Calculated properties

crystal	system	theory	remark	result
hcp Ru(0001) interlayer of 2 atomic planes between fcc Rh(111) leads	bottom layer first, strain ≤ 0.4%, close-packed directions parallel, both leads aligned	r2SCAN meta-GGA	an idealized interface	electrons lost per unit area by the lower Rh (Bader analysis, negative if gained) -1.3 e/nm²; net charge per unit area of the Ru from Bader analysis 2.7 e/nm²; areal Bader charge density of the top Rh -1.3 e/nm²
fcc Rh(111) / Si-terminated fluorite CoSi2(111) junction	sequence from the lowest layer up, 13:7 near-coincidence of surface cells, strains within 1.3%, 5° rotation between one crystal's close-packed rows and the next's	r2SCAN meta-GGA	an idealized interface	electrons lost per unit area by the lower Rh (Bader analysis, negative if gained) -5.8 e/nm²; net Bader charge per area of the upper CoSi2 5.8 e/nm²
fcc Rh(111) / 4 atomic planes of fcc Al(111) / fcc Rh(111) junction	bottom layer first, strain ≤ 3.2%, close-packed directions parallel, both leads aligned	r2SCAN meta-GGA	an idealized interface	electrons lost per unit area by the lower Rh (Bader analysis, negative if gained) -18.5 e/nm²; net charge per unit area of the Al from Bader analysis 37.0 e/nm²; areal Bader charge density of the top Rh -18.5 e/nm²